monoclinic hafnium oxide (P21/c, No. 14), complex of a Ti atom occupying a Hf lattice site and a C atom occupying an O lattice site, charge -1, spin 1/2, on the O site with 4 Hf at a mean 2.20 Å, about C1 symmetry, nucleus: Ti with 6 O at 1.93 to 2.36 Å and 1 C at 1.98 Å, part of the defect, 1.98 Å from the atom with the most spin by HSE06 (remark: transition-metal guests' couplings missed their lab check; this charge is never the stable one; much of the isotropic part may be the PAW potential's error; the orbital term is left out, and may be large) → isotropic hyperfine parameter a for ⁴⁷Ti 1.57 MHz
product complex of the gas-phase abstraction Cu(acac)2 + NH2 → Cu(CH3C(O)CHC(CH2)O)(acac) + NH3, triplet; acac: acetylacetonate by r2SCAN-D4//ωB97X-D3(BJ) (remark: not checked against measurements) → H − H(separated reactants) at 298 K -89.6 kJ/mol